Simulation summary

tetragonal CuAlTe$_2$ (#122) | r²SCAN | calculated bandgap: 1.65 eV [lab value: band gap 2.06 eV (chalcopyrite, 300 K)]
Hf2ZnB2 (Cmmm) | r²SCAN | ΔE$_f$: -0.76 eV/atom